Computed values

Formula; Symmetry; measured; Functional; Remark; E_f [eV atom⁻¹]
kyanite (Al2SiO5); P-1, no. 2; formation enthalpy = -2589.5 kJ/mol (kyanite, 298 K); SevenNet-l3i5 (machine-learned potential); -; -2.93
cubic Lu2Sc6CN; Fm-3m, no. 225; -; GGA-PBE; -; -0.34
Co4Ti4Sn7; I4/mmm; -; GGA-PBE; -; -0.17
hexagonal MoWP2Cl2; P-6m2, no. 187; -; PBE+D3(BJ); -; -0.12
monoclinic NiPdGeSi; Pm, no. 6; -; SevenNet-0 (machine-learned potential); -; -0.47
hexagonal TaWS4; P-6m2, no. 187; -; PET-MAD-S 1.6 (machine-learned potential); doubtful: it includes the strain energy of another functional's geometry; -1.06
hexagonal SnAlZr4; P-6m2, no. 187; -; PET-OMAD-S (machine-learned potential); -; -0.46
hexagonal NbSeTe; P63mc, no. 186; -; rev-vdW-DF2; -; -0.64
orthorhombic Mg14SiAs; Amm2, no. 38; -; GGA-PBE; -; 0.00
trigonal Ga2CaH2; P-3m1, no. 164; -; r²SCAN; -; -0.44
tetragonal GeSb2Te4; I-4m2, no. 119; GeSb2Te4 (phase not stated): formation enthalpy = -92 kJ/mol, or -0.136 eV/atom; WC; doubtful: it includes the strain energy of another functional's geometry; -0.01
Al4PAs3; Pmm2; -; MACE-MPA-0+D3(BJ) (machine-learned potential); -; -0.46